Simulation summary

GaP (R-3m) | PBE+D3(BJ) | ΔE relative to the ZB phase: 127.9 meV atom⁻¹
boron phosphide (BP) (P-6m2, No. 187) | BLYP (remark: doubtful: it includes the strain energy of another functional's geometry) | ΔE relative to the ZB phase: 1498 meV atom⁻¹
wurtzite cadmium sulfide | Stillinger-Weber (force field) (remark: doubtful: it includes the strain energy of another functional's geometry) | ΔE relative to the ZB phase: 0.10 meV atom⁻¹
6H-silicon carbide (P63mc, No. 186), P63mc (form 2) before relaxation | rSCAN | ΔE relative to the ZB phase: -0.54 meV atom⁻¹